DFT results

Within r2SCAN meta-GGA, a Si dangling bond (backed by three Si) near the interface of SiO2 on Si(001) (model 3) (0.9 Å into the Si from interface 2) (remark: one site in one model; one charge is only metastable; the same calculation in HSE06 failed its lab check) is found to have a (+1/0) charge transition level above the Si VBM of -0.30 eV.